Simulation summary

* SiAsSe (space group Pnna): r²SCAN+rVV10 shifted to the HSE06 gap direct absorption onset at α = 1 μm⁻¹ 2.92 eV, calculated optical absorption onset relative to E$_{g}$ 0.17 eV, direct absorption onset at α = 10 μm⁻¹ 3.18 eV, α at 589 nm (direct transitions only) 0.00 per μm, ideal solar conversion efficiency of a 0.5 micron thick PV cell without phonon-assisted absorption 5.0 %
* hafnium dioxide (HfO$_{2}$) (space group C2/m): r²SCAN shifted to the HSE06 gap direct absorption onset at α = 1 μm⁻¹ 6.90 eV, calculated optical absorption onset relative to E$_{g}$ 0.31 eV, direct absorption onset at α = 10 μm⁻¹ 6.98 eV, α at 589 nm (direct transitions only) 0.00 per μm, ideal solar conversion efficiency of a 0.5 micron thick PV cell without phonon-assisted absorption 0.0 %
* RbNa2AcCl6 (space group R3): r²SCAN+rVV10 shifted to the HSE06 gap direct absorption onset at α = 1 μm⁻¹ 6.55 eV, calculated optical absorption onset relative to E$_{g}$ 0.07 eV, direct absorption onset at α = 10 μm⁻¹ 7.06 eV, α at 589 nm (direct transitions only) 0.00 per μm, ideal solar conversion efficiency of a 0.5 micron thick PV cell without phonon-assisted absorption 0.0 %
* monoclinic Li2NiMnTi2O8 (space group #12): r²SCAN+U shifted to the HSE06 gap direct absorption onset at α = 1 μm⁻¹ 3.13 eV, calculated optical absorption onset relative to E$_{g}$ 0.41 eV, direct absorption onset at α = 10 μm⁻¹ 3.90 eV, α at 589 nm (direct transitions only) 0.00 per μm, ideal solar conversion efficiency of a 0.5 micron thick PV cell without phonon-assisted absorption 2.9 %
* gadolinium oxide fluoride (GdOF) (space group P4/nmm): r²SCAN shifted to the HSE06 gap direct absorption onset at α = 1 μm⁻¹ 6.75 eV, calculated optical absorption onset relative to E$_{g}$ 0.34 eV, direct absorption onset at α = 10 μm⁻¹ 6.95 eV, α at 589 nm (direct transitions only) 0.00 per μm, ideal solar conversion efficiency of a 0.5 micron thick PV cell without phonon-assisted absorption 0.0 %
* Na$_{6}$WO$_{6}$ (space group R$\bar{3}$): r²SCAN shifted to the HSE06 gap direct absorption onset at α = 1 μm⁻¹ 4.65 eV, calculated optical absorption onset relative to E$_{g}$ 0.16 eV, direct absorption onset at α = 10 μm⁻¹ 5.08 eV, α at 589 nm (direct transitions only) 0.00 per μm, ideal solar conversion efficiency of a 0.5 micron thick PV cell without phonon-assisted absorption 0.0 %
* CsLiCrO4 (space group P21/c): r²SCAN shifted to the HSE06 gap direct absorption onset at α = 1 μm⁻¹ 4.58 eV, calculated optical absorption onset relative to E$_{g}$ 0.07 eV, direct absorption onset at α = 10 μm⁻¹ 4.64 eV, α at 589 nm (direct transitions only) 0.00 per μm, ideal solar conversion efficiency of a 0.5 micron thick PV cell without phonon-assisted absorption 0.0 %
* PtGa$_{2}$Cl$_{8}$ (space group C2/m): r²SCAN+rVV10 shifted to the HSE06 gap direct absorption onset at α = 1 μm⁻¹ 4.01 eV, calculated optical absorption onset relative to E$_{g}$ 0.21 eV, direct absorption onset at α = 10 μm⁻¹ 4.91 eV, α at 589 nm (direct transitions only) 0.00 per μm, ideal solar conversion efficiency of a 0.5 micron thick PV cell without phonon-assisted absorption 0.1 %